Computed values

Na4H4Cl5F3 in Cm | DFT (PBEsol) | enthalpy of mixing ΔH_mix from the Pnnm end members NaHF2 and NaHCl2 20.07 meV per atom
Na4H4ClF7 in Cm | r2SCAN meta-GGA | enthalpy of mixing ΔH_mix from the Pnnm end members NaHF2 and NaHCl2 21.64 meV per atom